{"formula": "an O vacancy near the interface of SiO2 on Si(001) (model 3)", "case": "5.7 Å into the amorphous SiO2 from interface 1, total charge 0, reaction: Si-Si + a free H atom → Si• + H-Si, or a bridge of H", "xc": "r²SCAN", "remark": "one path at one site in one model; not checked against measurements", "E_TS − E_FS [eV]": 1.76}
{"formula": "unterminated a-Al2O3 slab", "case": "etch step *AlF2 + HF(g) → *AlF2-F + H (on 1 O), where F is shared with Al (HF splitting its H-F bond; once the site has reacted with 2 HF), at a site with one Al that starts bonded to F at 1.67, F at 1.75, O at 1.87, O at 1.89 and O at 1.94 Å, 1.11 nm² cell", "xc": "RPBE//r2SCAN+rVV10", "remark": "not checked against measurements; a barrierless path may exist; a higher saddle may lie on the way; one patch of a glass that a learned potential made; other bonds change too; the molecule first splits at other atoms; the product isn't quite the equation's; the saddle covers only a later part of the step; the saddle covers only part of the step", "backward barrier from a reaction intermediate [eV]": 0.41}
{"formula": "regular Ga-O bond near the interface of Al2SiO5 on GaN(0001)", "case": "0.1 Å into the amorphous Al2SiO5 from interface 1, the Ga face, (0001), of GaN against Al2SiO5, total charge 0, reaction: Ga-O + H2 → Ga-H + H-O", "xc": "r²SCAN", "remark": "one path at one site in one model; the products have a lower arrangement; not checked against measurements", "E_TS − E_FS [eV]": 0.24, "reaction energy, ΔE [eV]": 0.97}
{"formula": "surface-chlorinated rutile-type TiO2(110) with Cl areal densities of 2.6 nm⁻² (terminal) and 2.6 nm⁻² (bridging)", "case": "etch step *TiCl2 + *O + HF(g) + H2O(g) → *TiCl2-F + *O-H + H2O(g), where F is shared with Ti (HF splitting its H-F bond over TiCl2 and O, with H2O as the proton's relay), starting coordination of one Ti at the site: 4 O at 1.83, 1.84, 1.96, 2.01 Å + 2 Cl at 2.47, 2.50 Å, A_cell = 1.15 nm²", "xc": "RPBE//r2SCAN+rVV10", "remark": "not checked against measurements; a barrierless path may exist; a higher saddle may lie on the way; includes the strain of a crowded layer; other bonds change too; sensitive to the slab's thickness; the barrier may be largely the molecule's release from another site; the product isn't quite the equation's; the saddle covers only a later part of the step; the saddle covers only part of the step", "backward barrier from the adsorbed product state [eV]": 0.26}
{"formula": "Si dangling-bond site (neighbours: two O, one Ge) near the SiO2-on-Ge(001) interface", "case": "1.1 Å into the amorphous SiO2 from interface 2, total charge +1, reaction: Si-H → bare Si + H in a nearby bond", "xc": "r²SCAN", "remark": "one path at one site in one model; a route with other bond changes is lower; the climb out of an intermediate well exceeds this barrier; more than one step, with one saddle converged; the same calculation in HSE06 missed its lab check", "E_TS − E_FS [eV]": 0.26}
{"formula": "SiO2 on fully strained Si0.75Ge0.25(110) (a_∥ = a_Si)", "case": "Si dangling bond (backed by three Si, a centre of the Pb family) near the interface, 0.9 Å into the Si0.75Ge0.25 from interface 1, total charge 0, reaction: Si• + NH3 → Si-NH2 + H", "xc": "r²SCAN", "remark": "one path at one site in one model; the bonds that change differ from those named; the released atom ends up bonded, not free; the products have a lower arrangement; not checked against measurements", "E_TS − E_FS [eV]": 0.23}
{"formula": "Si DB backed by three O atoms near the Si0.5Ge0.5(001)/SiO2 interface, Si0.5Ge0.5 strained to Si", "case": "3.6 Å into the amorphous SiO2 from interface 2, total charge 0, reaction: Si-H + NH3 → Si-NH2 + H2", "xc": "HISS", "remark": "one path at one site in one model; an end point may not be fully relaxed; the products have a lower arrangement; not checked against measurements", "E_TS − E_FS [eV]": 1.81}
{"formula": "Si dangling-bond trap with three C back-bonds near the nitridated SiO2/4H-SiC interface on the polar faces", "case": "0.7 Å into the 4H-SiC from interface 1, the Si face, (0001), of 4H-SiC against nitrided SiO2, total charge +1, reaction: Si-H → bare Si + H on a nearby anion", "xc": "r²SCAN", "remark": "one path at one site in one model; the same calculation in HSE06 missed its lab check", "E_TS − E_FS [eV]": 0.82}
{"formula": "clean (111)B surface of InAs with 2×2 reconstruction", "case": "reaction AsH3(g) → AsH2* + H* (dissociative adsorption) at two atoms of one trimer (bare As and bare As), A = 1.92 nm² per surface cell", "xc": "r2SCAN+rVV10", "remark": "this method missed its lab check on barriers; other bonds change too", "energy barrier of the reverse step [eV]": 0.54}
{"formula": "a regular Al-O bond near the interface of Al2O3 on Si(001)", "case": "1.8 Å into the amorphous Al2O3 from interface 1, the upper (001) face of Si against Al2O3, total charge 0, reaction: Al-O + H2O → Al-OH + H-O", "xc": "HISS", "remark": "one path at one site in one model; an end point may not be fully relaxed; more than one step, with one saddle converged; not checked against measurements", "E_TS − E_FS [eV]": 0.82}
{"formula": "unpassivated 4H-SiC(11-20)", "case": "etch step SF6(g) → 4 F (each on 1 Si) + SF2 (on 1 C) (SF6 breaking its S-F bond), surface area of 1.07 nm² per cell", "xc": "RPBE//r2SCAN+rVV10", "remark": "not checked against measurements; a spin crossing wasn't calculated; its electronic state is in doubt", "E_b,rev [eV]": 9.09}
{"formula": "amorphous SiO2 with 1.4 × 10¹⁴ free OH groups/cm²", "case": "etch step (*O)3SiF + HF(g) + NH3(g) → (*O)2SiF2 + *OH + NH3(g) (HF breaking the Si-O back bond, with NH3 as the proton's relay), 1.45 nm² slab cell, reaction at the Si with starting bonds of 1.58 Å to F and 1.63, 1.63 and 1.65 Å to O, of which the 1.65 Å one is cleaved", "xc": "r2SCAN+rVV10", "remark": "this method missed its lab check on barriers; a barrierless path may exist; a higher saddle may lie on the way; one patch of a glass that a learned potential made; one site of one small amorphous model; the saddle covers only a later part of the step; the saddle covers only part of the step; the surface is metastable, as it has a lower form", "backward barrier from the surface-bound products [eV]": 1.17}
{"formula": "LaF3(0001)", "case": "ligand transfer F* + SiHCl(CH3)2 → H* + SiFCl(CH3)2, which hands H to a top La atom (originally bonded to 9 F), 1.33 nm² cell", "xc": "ωB97M-V//r2SCAN+rVV10", "remark": "r2SCAN+rVV10 missed its lab check on barriers; a higher saddle may lie on the way; a lower path may exist; the barrier may be largely the molecule's release from another site; the saddle covers only a later part of the step; the saddle covers only part of the step", "backward barrier from the adsorbed product state [eV]": 0.13}
{"formula": "bare (10-10)-oriented AlN substrate", "case": "etch step *AlCl + Cl2(g) → *AlCl-Cl + Cl (on 1 Al), where Cl is shared with Al (Cl2 splitting its Cl-Cl bond; once the site has reacted with 1 Cl2), simulation cell of 0.93 nm²", "xc": "rev-vdW-DF2//r2SCAN+rVV10", "remark": "not checked against measurements; a higher saddle may lie on the way; a lower path may exist; a spin crossing wasn't calculated; the product is barely a minimum; the saddle covers only a later part of the step; the saddle covers only part of the step", "E_a (reverse) [eV]": 0.03}
{"formula": "β-Si3N4(0001) with 6.0 NH2 and 6.0 NH per nm²", "case": "reaction N-H* + N-Si(NH2)3* → (N)2Si(NH2)2* + NH3 (condensation; following N-H* + SiCl4 → N-SiCl3* + HCl and then N-SiCl3* + NH3 → N-SiCl2(NH2)* + HCl and then N-SiCl2(NH2)* + NH3 → N-SiCl(NH2)2* + HCl and then N-SiCl(NH2)2* + NH3 → N-Si(NH2)3* + HCl; the grafted Si is bonded to one NH of the surface), 1.50 nm² cell", "xc": "r2SCAN+rVV10", "remark": "not checked against measurements; a higher saddle may lie on the way; the by-product is still bonded", "backward activation energy from the adsorbed product complex [eV]": 0.38}
{"formula": "Cl-terminated Si0.5Ge0.5(100)-(2×1) with one Cl per dimer atom", "case": "etch step (*Ge)GeCl3 + HCl(g) → *GeH + GeCl4(g) (HCl breaking the last Ge-Ge back bond; once the site has reacted with 2 Cl2), reactant geometry at the Ge center: r(Ge-Cl) = 2.17, 2.17, 2.18 Å, r(Ge-Ge) = 2.57 Å, the 2.57 Å bond dissociates, in-plane cell area 1.22 nm²", "xc": "rev-vdW-DF2//r2SCAN+rVV10", "remark": "r2SCAN+rVV10 missed its lab check on barriers; includes the strain of a crowded layer; may include the relief of strain in an etched pit; one random arrangement of the alloy", "backward barrier from the surface-bound products [eV]": 1.95}
{"formula": "a Ge dangling bond (backed by two Ge and one O) near the interface of Al2O3 on Ge(001)", "case": "0.9 Å into the Ge from interface 1, the upper (001) face of Ge against Al2O3, total charge 0, reaction: Ge• + HF → Ge-F + H", "xc": "HISS", "remark": "one path at one site in one model; the released atom ends up bonded, not free; the products have a lower arrangement; not checked against measurements", "E_TS − E_FS [eV]": 1.19}
{"formula": "threefold-coordinated Ge atom with one dangling bond and three O neighbours, near the interface between GeO2 and Ge(001)", "case": "3.7 Å into the amorphous GeO2 from interface 2, total charge 0, reaction: Ge• + H2O → Ge-OH + H", "xc": "r2SCAN+rVV10", "remark": "one path at one site in one model; the released atom ends up bonded, not free; not checked against measurements", "E_TS − E_FS [eV]": 1.56}
{"formula": "V_N near the interfaces of Si3N4 on polar-terminated Al0.25Ga0.75N", "case": "5.3 Å into the amorphous Si3N4 from interface 2, the N face, (000-1), of Al0.25Ga0.75N against Si3N4, total charge +2, reaction: H in the N vacancy → the vacancy + H on a nearby anion", "xc": "HSE06", "remark": "one path at one site in one model; a route with other bond changes is lower; the products have a lower arrangement; not checked against measurements", "E_TS − E_FS [eV]": 1.39}
{"formula": "Co(0001) surface, no adsorbates or surface termination groups", "case": "reaction AlCl3 → AlCl2* + Cl* (dissociative adsorption), A = 0.84 nm² per surface cell", "xc": "r2SCAN+rVV10", "remark": "this method missed its lab check on barriers; a barrierless path may exist; a higher saddle may lie on the way; other bonds change too; the saddle covers only a later part of the step; the saddle covers only part of the step; the saddle may be that of another motion", "energy barrier of the reverse step [eV]": 0.27}
{"formula": "beta-Ga2O3(010) bearing 5.8 terminal OH/nm² and 5.8 bridging OH/nm²", "case": "etch step *Ga + *OH + HF(g) + H2O(g) → *Ga-F + H2O(g) + H2O(g) (HF turning OH into H2O, with H2O as the proton's relay), simulation cell of 1.37 nm²", "xc": "HSE06-D3(BJ)//r2SCAN+rVV10", "remark": "not checked against measurements; a barrierless path may exist; a higher saddle may lie on the way; the saddle covers only a later part of the step; the saddle covers only part of the step", "backward barrier from the surface-bound products [eV]": 0.13}
{"formula": "near-interfacial V_O in an amorphous HfO2/SiO2 bilayer, both layers amorphous", "case": "0.6 Å into the amorphous HfO2 from interface 2, total charge +2, reaction: H in the O vacancy + H on a nearby anion → the vacancy + H2", "xc": "r²SCAN", "remark": "one path at one site in one model; may include a change elsewhere in the stack; an end point may not be fully relaxed; the products have a lower arrangement; not checked against measurements", "E_TS − E_FS [eV]": 1.04}
{"formula": "a Si dangling bond (backed by two Si and one O) near the interface of HfSiO4 on Si(001)", "case": "0.7 Å into the Si from interface 1, the upper (001) face of Si against HfSiO4, total charge 0, reaction: Si-H + H′2 → Si-H′ + HH′", "xc": "HISS", "remark": "one path at one site in one model; the products have a lower arrangement; the same calculation in HSE06 missed its lab check", "E_TS − E_FS [eV]": 2.09, "reaction energy, ΔE [eV]": 0.15}
{"formula": "OH/Si(111) at 1 ML coverage (one OH on every topmost Si)", "case": "etch step (*Si)3Si(OH) + H2O(g) + H2O(g) → (*Si)2Si(OH)2 + *SiH + H2O(g) (H2O breaking the Si-Si back bond, with a second H2O as the proton's relay), simulation cell of 1.15 nm²", "xc": "rev-vdW-DF2//r2SCAN+rVV10", "remark": "r2SCAN+rVV10 missed its lab check on barriers; a barrierless path may exist; a higher saddle may lie on the way; the saddle covers only a later part of the step; the saddle covers only part of the step", "backward barrier from the surface-bound products [eV]": 1.73}